With RPBE at r²SCAN's lattice, we obtain for F on O's site next to a vacancy of Si in alpha-quartz SiO2 (space group P3221) (charge -1, C1 symmetry) a bond length F-Si (at the defect) of 1.587 Å and a bond length O-O (at the defect) of 1.496 Å.
Calculations on N on Si's site next to interstitial F in diamond cubic Si (space group Fd-3m) (charge 0, C1 but nearly Cs symmetry) with r²SCAN yield a bond length F-Si (at the defect, 64-site cell, one k-point) of 1.616 Å, a mean distance from N to 3 Si neighbours (for the defect's N, 64-site cell, one k-point) of 1.834 Å and a net spin moment of 0 μB.
Calculations on an F atom (bonded to Si; one of 2 alike) of intact adsorbed SiF4 on bare AlN(10-10) (coverage 1.08 per nm²) with r²SCAN+rVV10 (remark: at best metastable, as a reacted form is lower) yield a bond length F-Si of 1.54 Å and a height above the adsorbate-free surface's top heavy atom of 2.9 Å.
With r²SCAN, we obtain for F on C's site next to N on C's site in 4H-SiC (space group P63mc) (4H polytype, charge 0, C1 symmetry) a bond length F-Si (the shortest at the defect) of 1.639 Å, a mean distance from N to 3 Si neighbours (for the defect's N) of 1.771 Å and a net spin moment of 0 μB.
Calculations on an F atom (bonded to Si; one of 2 alike) of intact adsorbed SiF2 on pristine Ir(111) (coverage 0.98 per nm²) with r²SCAN+rVV10 yield a bond length F-Si of 1.59 Å and a height above the adsorbate-free surface's top heavy atom of 3.0 Å.
With r²SCAN+rVV10, we obtain for an F atom (bonded to Si) of intact adsorbed SiF4 on OH-terminated amorphous HfO2 (6.7 OH nm⁻²) (coverage 0.84 per nm²) (remark: one small patch, and a learned potential made the glass) a bond length F-Si of 1.63 Å and a height above the adsorbate-free surface's top heavy atom of 1.3 Å.
Calculations on an F atom (bonded to Si, and to Mo of the surface; one of 3 alike) of intact adsorbed SiF4 on pristine Mo(110) (coverage 0.89 per nm²) with r²SCAN+rVV10 (remark: at best metastable, as a reacted form is lower) yield a bond length F-Si of 1.73 Å, a bond length F-Mo (to the surface) of 2.19 Å and a height above the adsorbate-free surface's top heavy atom of 2.2 Å.
Calculations on an F atom (bonded to Si of the surface) of reacted MoF6 (split into F4Mo (on Ni and Si) and 2 × F (on Si)) on bare NiSi(010), in the setting Pnma, whose b is the shortest axis (coverage 0.89 per nm²) with r²SCAN+rVV10 (remark: the thin slab distorts; the surface is metastable, as it has a lower form; other products may be lower) yield a bond length F-Si (to the surface) of 1.60 Å and a height above the adsorbate-free surface's top heavy atom of 1.5 Å.
Calculations on an F atom (bonded to Si, and to Mg of the surface; one of 4 alike) of intact adsorbed SiF4 on clean (100)-oriented MgO surface (coverage 0.71 per nm²) with r²SCAN+rVV10 yield a bond length F-Si of 1.66 Å, a bond length F-Mg (to the surface) of 2.18 Å and a height above the adsorbate-free surface's top heavy atom of 2.1 Å.
Calculations on the F–vacancy complex (F_O–V_Hf) in hafnon (HfSiO4) (charge -3, Cs symmetry) with HSE06 at r²SCAN's lattice yield a bond length F-Si (at the defect) of 1.612 Å.
Calculations on an F atom (bonded to Si of the surface; the lower in binding energy of 2 such) of reacted F2 (split into 2 × F (on Si)) on a-Si3N4 with 4.3 NH2/nm² and 4.3 NH/nm² (coverage 0.86 per nm²) with r²SCAN+rVV10 (remark: one small patch, and a learned potential made the glass; the surface is metastable, as it has a lower form; other products may be lower) yield a bond length F-Si (to the surface) of 1.61 Å and a height above the adsorbate-free surface's top heavy atom of -0.3 Å.
With r²SCAN+rVV10, we obtain for an F atom (bonded to Si; one of 2 alike) of intact adsorbed SiF2 on clean (110)-oriented RuAl surface (coverage 1.00 per nm²) a bond length F-Si of 1.61 Å and a height above the adsorbate-free surface's top heavy atom of 2.9 Å.